near-interface V_Si-4H complex at SiO2 on Si0.75Ge0.25(110) coherently strained to Si, at a depth of 2.9 Å in the Si0.75Ge0.25 from interface 1 by HSE06 hybrid DFT (remark: one site in one model; includes a wider rearrangement of the stack; its rebonding leaves an atom further out short of a bond; not checked against measurements) -> E_b relative to 4 free H atoms (positive if bound), at fixed charge q = 0 10.59 eV, binding energy relative to 4 atomic H (positive if bound), E_F = 0 at the Si0.75Ge0.25 VBM 10.59 eV, energy released on binding 4 free H atoms, E_F at mid-gap of Si0.75Ge0.25 10.59 eV